Relaxed structures from a DFT study of interstitial Zn at the perfect screw dislocation in GaAs (F-43m)

They can include metastable forms and reference structures, such as a clean host or a free molecule. Learned potentials proposed many of the starting structures, and made any amorphous part.

The defect in the dipole's cell (As288Ga288Zn, charge +2), relaxed in r2SCAN:
577
Lattice="21.2493 -19.6576 2.0034 20.655 19.6576 -2.0062 0 0 16.0337" pbc="T T T"
Ga 30.107 10.232 -0.97
As 13.841 9.342 -0.758
As 27.776 9.465 -0.759
Ga 13.836 6.887 -0.683
As 25.469 6.177 -0.568
Ga 16.154 10.173 -0.603
Ga 23.124 10.258 -0.575
As 16.155 12.63 -0.569
Ga 25.429 13.563 -0.599
As 18.509 6.119 -0.512
Ga 20.818 6.96 -0.494
As 20.811 9.417 -0.538
As 23.116 12.717 -0.513
Ga 18.463 13.472 -0.479
Ga 18.534 3.666 -0.365
As 18.442 15.927 -0.33
Ga 20.74 16.784 -0.3
Ga 33.897 0.352 0.039
Ga 40.723 0.4 0.018
As 20.66 19.234 -0.033
Ga 5.79 0.485 0.11
As 25.697 -3.656 0.387
Ga 14.115 -2.958 0.384
As 5.687 2.924 0.387
Ga 28.01 -2.815 0.477
Ga 35.995 3.621 0.454
Ga 29.882 0.604 0.646
Ga 8.001 3.696 0.622
As 11.848 -3.883 0.694
As 33.691 2.764 0.654
As 8.008 6.161 0.735
As 30.414 -6.951 0.84
Ga 11.809 -6.299 0.776
Ga 31.288 6.953 0.908
As 10.338 9.392 0.981
As 31.291 9.412 0.984
As 9.458 -6.969 1.12
Ga 10.328 6.933 1.064
Ga 32.747 -6.231 1.232
As 28.939 6.259 1.217
Ga 12.677 10.135 1.222
As 32.744 -3.781 1.342
As 12.723 2.781 1.328
Ga 28.961 3.836 1.311
Ga 26.612 10.289 1.282
As 15.017 6.082 1.364
Ga 24.3 6.997 1.441
As 17.327 9.371 1.416
As 24.295 9.455 1.413
As 26.613 12.749 1.357
Ga 14.997 13.427 1.435
Ga 7.042 -2.766 1.523
Ga 15.026 3.625 1.516
As 21.988 6.155 1.516
Ga 17.329 6.915 1.47
Ga 19.638 10.211 1.467
As 19.63 12.667 1.517
Ga 21.938 13.511 1.514
As 4.741 -3.635 1.58
Ga 35.05 -2.951 1.603
As 26.669 2.899 1.583
As 10.709 -0.569 1.66
As 19.704 2.849 1.674
Ga 22.005 3.698 1.66
As 21.906 15.966 1.674
Ga 12.941 0.366 1.917
Ga 26.581 0.426 1.895
As 17.489 -0.455 2.017
As 35.008 -0.503 2.012
As 24.315 -0.399 1.983
Ga 2.282 0.44 2
Ga 19.778 0.4 1.959
As 6.961 -0.33 2.092
Ga 37.292 0.369 2.051
As 20.009 -16.807 2.3
Ga 22.31 -15.953 2.311
As 22.192 -3.692 2.288
Ga 17.563 -2.908 2.275
Ga 24.491 -2.839 2.325
As 19.922 -6.988 2.448
As 15.264 -3.753 2.405
As 37.189 2.813 2.404
Ga 4.534 3.732 2.409
As 22.286 -13.497 2.452
Ga 17.632 -12.741 2.501
Ga 24.597 -12.66 2.522
Ga 19.935 -9.445 2.5
Ga 15.277 -6.209 2.544
Ga 22.231 -6.147 2.45
As 15.318 -13.576 2.605
As 17.623 -10.283 2.552
As 24.596 -10.2 2.552
As 26.915 -6.899 2.606
As 29.266 -3.613 2.606
Ga 10.609 -2.914 2.614
Ga 26.909 -9.357 2.683
As 9.174 3.012 2.723
Ga 12.966 -9.479 2.764
As 12.967 -7.029 2.776
Ga 29.247 -6.09 2.78
Ga 32.484 3.671 2.785
As 32.48 6.128 2.85
Ga 30.112 10.253 3.039
Ga 9.075 0.608 3.068
Ga 29.91 0.722 3.129
As 11.523 6.1 3.134
As 33.945 -7.083 3.224
Ga 8.288 -6.097 3.187
Ga 11.521 3.635 3.231
Ga 31.571 -2.908 3.341
As 30.122 3.117 3.326
Ga 13.846 6.889 3.336
Ga 27.769 7.037 3.264
As 13.848 9.342 3.265
As 27.777 9.487 3.261
As 8.312 -3.626 3.361
As 25.462 6.191 3.439
Ga 16.161 10.171 3.41
Ga 23.121 10.252 3.434
As 16.163 12.626 3.447
Ga 25.425 13.553 3.402
As 18.502 6.109 3.497
Ga 20.813 6.953 3.514
As 20.808 9.411 3.471
As 23.113 12.709 3.494
Ga 18.47 13.47 3.534
As 36.243 -3.777 3.582
Ga 3.548 -2.831 3.642
As 16.213 2.808 3.582
Ga 18.523 3.652 3.647
Ga 25.479 3.735 3.563
Ga 38.538 -2.917 3.701
As 23.174 2.892 3.681
As 18.449 15.925 3.685
Ga 20.744 16.785 3.714
As 27.828 -0.33 3.925
As 38.502 -0.466 3.985
As 3.393 -0.391 3.985
As 20.926 -0.427 3.987
Ga 16.255 0.368 3.967
Ga 23.19 0.442 3.954
Ga 40.779 0.401 4.017
As 20.675 19.235 3.998
As 13.93 -0.483 4.068
Ga 5.658 0.442 4.069
Ga 33.903 0.372 4.083
As 23.481 -16.769 4.292
Ga 18.837 -15.996 4.339
As 18.729 -3.728 4.294
Ga 21.024 -2.876 4.262
As 31.649 -0.547 4.316
Ga 18.758 -6.184 4.446
As 25.688 -3.635 4.39
Ga 14.074 -2.928 4.392
As 5.71 2.91 4.397
As 18.808 -13.54 4.485
As 25.763 -13.471 4.532
Ga 21.118 -12.697 4.465
As 21.108 -10.238 4.506
Ga 23.421 -9.399 4.54
As 16.451 -7.02 4.535
As 23.412 -6.939 4.478
Ga 27.992 -2.769 4.455
Ga 35.999 3.635 4.467
Ga 16.459 -9.475 4.573
Ga 25.725 -6.097 4.567
Ga 14.152 -12.753 4.653
Ga 28.075 -12.653 4.701
As 14.148 -10.303 4.721
As 28.079 -10.2 4.707
As 11.741 -3.661 4.68
As 33.695 2.787 4.662
Ga 7.997 3.833 4.681
As 30.416 -6.971 4.843
Ga 11.759 -6.146 4.777
As 7.988 6.255 4.758
Ga 30.406 -9.427 4.933
Ga 31.28 6.96 4.918
As 10.342 9.405 4.988
As 31.288 9.417 4.991
As 9.45 -6.941 5.136
Ga 10.333 6.949 5.069
Ga 32.767 -6.3 5.192
As 28.935 6.246 5.246
Ga 12.675 10.155 5.238
As 32.811 -3.878 5.257
Ga 26.6 10.301 5.295
As 12.717 2.732 5.369
Ga 28.913 3.809 5.365
As 15.013 6.063 5.382
As 17.327 9.366 5.429
As 24.291 9.452 5.425
As 26.597 12.751 5.372
Ga 14.995 13.431 5.444
Ga 7.06 -2.807 5.499
Ga 15.024 3.6 5.54
As 21.984 6.157 5.527
Ga 17.327 6.907 5.482
Ga 24.294 6.994 5.454
Ga 19.64 10.209 5.479
As 19.635 12.667 5.531
Ga 21.945 13.515 5.525
As 4.746 -3.651 5.582
Ga 35.084 -2.964 5.59
As 26.624 2.937 5.586
Ga 9.037 0.558 5.674
As 19.706 2.85 5.683
Ga 22.008 3.703 5.669
As 21.917 15.973 5.685
Ga 19.765 0.4 5.948
Ga 26.624 0.487 5.854
As 17.487 -0.462 5.971
As 35.136 -0.515 5.956
As 6.829 -0.386 6.024
As 24.352 -0.38 5.976
Ga 2.302 0.441 6.049
Ga 37.382 0.373 6.027
Ga 12.843 0.327 6.135
As 20.018 -16.809 6.308
Ga 22.315 -15.958 6.317
As 22.196 -3.684 6.301
Ga 17.555 -2.911 6.273
Ga 24.492 -2.824 6.335
As 15.258 -3.759 6.388
As 37.202 2.807 6.403
Ga 4.535 3.732 6.392
As 22.291 -13.503 6.459
Ga 17.634 -12.734 6.513
Ga 24.6 -12.663 6.532
Ga 19.937 -9.44 6.512
As 19.925 -6.982 6.461
Ga 15.276 -6.214 6.541
Ga 22.234 -6.142 6.461
As 15.322 -13.566 6.622
As 17.626 -10.276 6.566
As 24.591 -10.207 6.559
As 26.901 -6.929 6.606
As 29.225 -3.663 6.572
Ga 12.963 -9.475 6.741
Ga 26.908 -9.387 6.683
As 12.959 -7.022 6.726
As 9.168 2.871 6.656
Ga 29.223 -6.123 6.776
Ga 10.608 -3.014 6.827
Ga 32.437 3.649 6.78
As 31.626 -0.58 6.896
As 32.46 6.112 6.856
Ga 31.561 -3.017 7.135
As 10.69 -0.589 7.085
As 11.507 6.101 7.138
Ga 30.106 10.246 7.051
As 33.937 -7.059 7.236
Ga 8.267 -6.103 7.209
Ga 11.476 3.638 7.207
As 30.097 2.95 7.288
Ga 13.837 6.888 7.342
Ga 27.755 7.063 7.264
As 13.842 9.343 7.273
As 27.768 9.5 7.269
As 8.269 -3.646 7.402
Ga 16.156 10.173 7.419
Ga 23.126 10.259 7.446
Ga 25.431 13.561 7.423
As 18.511 6.12 7.51
As 25.46 6.192 7.454
Ga 20.821 6.961 7.527
As 20.813 9.417 7.485
As 16.155 12.629 7.458
As 23.117 12.718 7.509
Ga 18.464 13.471 7.543
As 36.241 -3.774 7.593
Ga 3.563 -2.824 7.648
As 16.24 2.811 7.601
Ga 25.478 3.735 7.602
Ga 38.536 -2.919 7.711
As 23.172 2.893 7.695
Ga 18.537 3.667 7.658
As 18.441 15.926 7.697
Ga 20.739 16.783 7.722
As 27.691 -0.413 7.89
Ga 33.8 0.324 7.872
As 38.5 -0.469 7.999
As 3.492 -0.38 8.012
As 20.912 -0.419 7.996
Ga 16.421 0.376 7.975
Ga 23.198 0.441 7.954
Ga 40.766 0.402 8.031
As 20.659 19.233 7.999
As 14.181 -0.505 8.058
Ga 5.793 0.485 8.131
Ga 29.857 0.629 8.098
As 23.481 -16.766 8.306
Ga 18.844 -15.993 8.346
As 18.719 -3.72 8.302
Ga 21.019 -2.87 8.271
As 25.679 -3.662 8.393
Ga 14.118 -2.955 8.404
As 5.69 2.925 8.406
As 18.812 -13.54 8.491
As 25.767 -13.47 8.545
Ga 21.12 -12.699 8.471
As 21.109 -10.243 8.514
Ga 23.42 -9.406 8.549
As 16.44 -7.014 8.545
As 23.406 -6.95 8.486
Ga 18.75 -6.178 8.456
Ga 27.986 -2.822 8.45
Ga 35.977 3.602 8.457
Ga 16.448 -9.473 8.583
Ga 25.718 -6.117 8.57
As 33.662 2.732 8.626
Ga 8.003 3.699 8.64
Ga 14.133 -12.745 8.661
Ga 28.073 -12.633 8.745
As 14.127 -10.282 8.728
As 28.077 -10.184 8.731
As 11.85 -3.878 8.713
As 30.411 -6.96 8.844
Ga 11.811 -6.294 8.795
As 8.01 6.166 8.753
Ga 30.41 -9.42 8.943
Ga 31.289 6.965 8.926
As 10.337 9.402 8.998
As 31.293 9.421 9.002
As 9.459 -6.958 9.139
Ga 10.329 6.941 9.081
Ga 32.739 -6.208 9.175
As 32.754 -3.754 9.208
As 28.937 6.282 9.23
Ga 12.664 10.18 9.232
As 12.723 2.784 9.347
Ga 28.958 3.864 9.312
Ga 26.612 10.293 9.319
As 15.017 6.086 9.387
As 17.325 9.375 9.439
As 24.296 9.458 9.437
As 26.614 12.752 9.384
Ga 14.978 13.45 9.446
Ga 7.042 -2.766 9.543
Ga 15.026 3.628 9.537
As 21.99 6.156 9.54
Ga 17.329 6.918 9.49
Ga 24.3 7.001 9.467
Ga 19.637 10.213 9.488
As 19.627 12.669 9.541
Ga 21.935 13.512 9.536
As 4.741 -3.636 9.602
Ga 35.059 -2.935 9.58
As 26.675 2.908 9.585
As 10.708 -0.567 9.678
As 19.709 2.849 9.698
Ga 22.01 3.7 9.686
As 21.901 15.967 9.698
As 35.002 -0.484 9.877
Ga 12.94 0.369 9.936
Ga 26.609 0.433 9.897
As 17.495 -0.454 10.045
As 24.338 -0.393 9.996
Ga 2.281 0.438 10.026
Ga 19.784 0.401 9.996
Ga 37.295 0.371 9.993
As 6.96 -0.33 10.114
As 20.017 -16.807 10.318
Ga 22.316 -15.952 10.329
As 22.199 -3.689 10.306
Ga 17.566 -2.907 10.298
Ga 24.5 -2.834 10.344
As 15.267 -3.751 10.424
As 37.177 2.808 10.408
Ga 4.535 3.733 10.427
As 22.288 -13.497 10.47
Ga 17.625 -12.748 10.516
Ga 24.597 -12.662 10.54
Ga 19.934 -9.447 10.517
As 19.924 -6.987 10.465
Ga 22.233 -6.145 10.468
As 15.309 -13.589 10.615
As 17.621 -10.287 10.568
As 24.593 -10.203 10.569
As 26.906 -6.911 10.617
Ga 15.279 -6.207 10.563
As 29.245 -3.651 10.58
Ga 10.609 -2.912 10.633
Ga 29.961 0.697 10.575
Ga 26.905 -9.366 10.698
As 9.174 3.015 10.741
Ga 12.969 -9.475 10.782
As 12.969 -7.025 10.795
Ga 29.233 -6.113 10.785
Ga 32.483 3.646 10.758
As 32.48 6.108 10.856
Ga 9.075 0.611 11.086
Ga 30.114 10.247 11.062
As 33.914 -7.022 11.221
Ga 8.289 -6.096 11.209
Ga 31.574 -3.001 11.186
Ga 11.52 3.641 11.249
As 11.521 6.108 11.151
As 30.141 3.02 11.257
Ga 13.839 6.912 11.349
Ga 27.785 7.01 11.299
As 13.835 9.372 11.276
As 27.784 9.467 11.29
As 8.313 -3.625 11.381
Ga 16.152 10.187 11.424
Ga 25.424 13.554 11.425
As 31.767 -0.595 11.479
As 18.502 6.109 11.516
As 25.471 6.186 11.46
Ga 20.812 6.954 11.534
As 20.807 9.411 11.491
Ga 23.12 10.252 11.456
As 16.144 12.645 11.462
As 23.113 12.709 11.514
Ga 18.455 13.481 11.55
As 36.211 -3.751 11.593
As 16.214 2.807 11.599
Ga 25.498 3.729 11.575
Ga 38.514 -2.907 11.715
Ga 3.545 -2.832 11.663
As 23.192 2.888 11.702
Ga 18.523 3.653 11.666
As 18.425 15.937 11.703
Ga 20.726 16.788 11.732
As 27.976 -0.307 11.862
As 38.441 -0.456 11.988
As 3.389 -0.392 12.011
As 20.963 -0.422 12.015
Ga 16.253 0.368 11.987
Ga 23.242 0.437 11.989
Ga 33.946 0.374 11.976
Ga 40.737 0.398 12.034
As 20.642 19.238 12.016
As 13.928 -0.483 12.087
Ga 5.654 0.442 12.091
As 23.483 -16.769 12.312
As 18.738 -3.727 12.313
Ga 21.037 -2.874 12.283
Ga 18.828 -15.997 12.35
As 25.716 -3.626 12.403
Ga 14.074 -2.929 12.41
Ga 28.024 -2.746 12.435
As 5.71 2.911 12.415
As 18.805 -13.541 12.5
Ga 21.116 -12.696 12.481
As 21.109 -10.237 12.523
As 23.42 -6.934 12.495
Ga 18.762 -6.183 12.464
Ga 35.981 3.621 12.481
As 25.765 -13.47 12.55
Ga 16.459 -9.478 12.59
Ga 23.424 -9.396 12.558
As 16.454 -7.022 12.552
Ga 25.737 -6.092 12.583
Ga 14.148 -12.761 12.664
Ga 28.077 -12.649 12.72
As 14.148 -10.31 12.736
As 28.08 -10.194 12.724
As 11.741 -3.663 12.699
As 33.672 2.765 12.656
Ga 7.997 3.836 12.699
Ga 11.759 -6.149 12.795
As 7.988 6.259 12.776
As 30.413 -6.955 12.858
Ga 31.289 6.93 12.931
Ga 30.407 -9.414 12.951
As 10.339 9.417 13.006
As 31.289 9.394 13.007
Ga 10.333 6.958 13.086
As 9.45 -6.946 13.156
Ga 32.75 -6.228 13.208
As 32.753 -3.788 13.264
As 28.97 6.145 13.256
Ga 12.665 10.189 13.253
Ga 26.604 10.291 13.314
As 12.715 2.732 13.383
Ga 28.97 3.672 13.388
As 15.01 6.068 13.389
As 17.322 9.371 13.44
As 24.293 9.446 13.442
As 26.599 12.744 13.39
Ga 7.06 -2.808 13.517
As 21.986 6.154 13.544
Ga 17.323 6.911 13.496
Ga 24.298 6.987 13.472
Ga 19.635 10.213 13.493
As 19.63 12.672 13.541
Ga 14.978 13.449 13.463
Ga 21.941 13.517 13.539
As 4.745 -3.65 13.601
Ga 35.047 -2.938 13.608
As 26.647 2.922 13.602
Ga 15.021 3.604 13.552
Zn 31.24 -0.307 13.681
Ga 9.037 0.558 13.691
As 19.711 2.848 13.698
Ga 22.014 3.699 13.684
As 21.913 15.975 13.696
Ga 26.772 0.483 13.856
As 17.493 -0.464 13.985
As 35.025 -0.49 13.984
As 6.83 -0.387 14.042
As 24.46 -0.378 13.999
Ga 19.773 0.397 13.962
Ga 37.304 0.364 14.045
Ga 2.279 0.44 14.067
Ga 12.839 0.326 14.15
As 20.005 -16.81 14.322
Ga 22.307 -15.96 14.332
As 22.217 -3.679 14.319
Ga 17.557 -2.913 14.289
As 15.259 -3.763 14.404
Ga 24.523 -2.824 14.356
As 37.185 2.806 14.421
Ga 4.53 3.731 14.408
As 22.289 -13.503 14.475
Ga 17.629 -12.74 14.528
Ga 24.599 -12.661 14.548
Ga 19.938 -9.44 14.529
As 19.931 -6.981 14.478
Ga 22.242 -6.138 14.479
As 15.315 -13.577 14.634
As 17.625 -10.28 14.582
As 24.594 -10.204 14.576
As 26.909 -6.919 14.627
Ga 15.275 -6.218 14.557
As 29.239 -3.636 14.61
Ga 26.912 -9.381 14.701
As 12.958 -7.03 14.742
As 9.168 2.871 14.672
Ga 12.961 -9.486 14.757
Ga 29.231 -6.104 14.796
Ga 10.606 -3.016 14.844
Ga 32.43 3.609 14.83
As 32.461 6.083 14.876
As 10.688 -0.59 15.101
Ga 8.267 -6.107 15.226
Ga 11.476 3.638 15.222
As 11.506 6.1 15.152
As 33.912 -7.014 15.263
Ga 31.577 -3.079 15.282
Ga 27.777 7.016 15.262
As 8.269 -3.649 15.418
As 30.128 2.807 15.38
As 36.209 -3.753 15.615
As 16.238 2.811 15.61
Ga 25.489 3.719 15.623
Ga 38.511 -2.907 15.733
Ga 3.559 -2.822 15.662
As 23.179 2.887 15.708
As 31.723 -0.712 15.875
As 38.439 -0.459 16.031
As 3.487 -0.379 16.021
As 20.931 -0.419 16
As 27.784 -0.401 15.99
Ga 16.416 0.375 15.983
Ga 23.229 0.434 15.951
As 14.178 -0.507 16.069
As 23.474 -16.766 16.322
As 18.722 -3.721 16.316
Ga 21.024 -2.871 16.283
Ga 18.831 -15.997 16.361
As 18.808 -13.542 16.508
Ga 21.117 -12.7 16.487
As 21.11 -10.243 16.531
As 23.413 -6.947 16.505
Ga 18.75 -6.18 16.471
As 25.765 -13.47 16.561
Ga 16.446 -9.477 16.599
Ga 23.422 -9.404 16.567
As 16.439 -7.017 16.561
Ga 25.726 -6.111 16.593
Ga 14.131 -12.759 16.679
As 14.124 -10.293 16.745
As 28.077 -10.182 16.75
Ga 28.071 -12.632 16.763
Ga 30.408 -9.414 16.965
